As measured, LiOH (P4/nmm) has a density of 1.46 g/cm³ and a cohesive energy of 263.68 kcal/mol, or 3.8114 eV per atom (single crystal, 0 K).
Q: What does r²SCAN give for lithium hydroxide (space group P4/nmm)?
A: The density is 1.51 g/cm³, the energy above competing phases is -74 meV/atom and the cohesive energy is 3.89 eV/atom.

Q: What does r²SCAN give for Y<sub>3</sub>SbO<sub>7</sub> (space group Cmcm)?
A: The density is 5.72 g/cm³, the energy above competing phases is -53 meV/atom and the cohesive energy is 6.41 eV/atom.

Experiment gives YVO4 (I41/amd) a density of 4.22 g/cm³ (298 K).
Q: What does r²SCAN give for yttrium orthovanadate (space group I4<sub>1</sub>/amd)?
A: The density is 4.24 g/cm³, the energy above competing phases is -200 meV/atom and the cohesive energy is 6.65 eV/atom.

When P4S5 (P21) is measured, the density is 2.17 g/cm³ (298 K).
Q: What does r2SCAN+rVV10 give for P4S5 (space group P21)?
A: The density is 2.20 g/cm³, the energy above competing phases is 8 meV/atom and the cohesive energy is 3.48 eV/atom.

Q: What does LDA give for CuAl<sub>2</sub>Se<sub>4</sub> (space group I-4)?
A: The density is 4.72 g/cm³, the energy above competing phases is 73 meV/atom and the states at Fermi level is 0.80 per eV per atom.

Q: What does r²SCAN give for magnesium metastannate (space group R3c)?
A: The density is 5.70 g/cm³ and the cohesive energy is 5.01 eV/atom.

Q: What does r2SCAN+rVV10 give for Li3AgS2 (space group Ibam)?
A: The density is 3.14 g/cm³, the energy above competing phases is 13 meV/atom and the cohesive energy is 3.51 eV/atom.

Q: What does r²SCAN give for BaPd2Bi (space group Pnma)?
A: The density is 8.97 g/cm³, the energy above competing phases is 6 meV/atom and the states at Fermi level is 0.36 per eV per atom.

Q: What does r²SCAN give for ScCoSn (space group Pnma)?
A: The density is 6.65 g/cm³, the energy above competing phases is 22 meV/atom, the cohesive energy is 4.46 eV/atom and the states at Fermi level is 0.32 per eV per atom.

Q: What does r2SCAN+rVV10 give for MgV8O20 (space group P-1)?
A: The density is 3.48 g/cm³, the energy above competing phases is 27 meV/atom and the cohesive energy is 5.97 eV/atom.

Q: What does r2SCAN+rVV10 give for InSe<sub>3</sub> (space group P1)?
A: The density is 5.05 g/cm³, the energy above competing phases is 63 meV/atom and the cohesive energy is 3.05 eV/atom.

Task: estimate the r2SCAN+U result for Fe<sub>9</sub>Al<sub>7</sub>O<sub>24</sub> (space group P1).
Answer: density 4.46 g/cm³ and energy above competing phases 34 meV/atom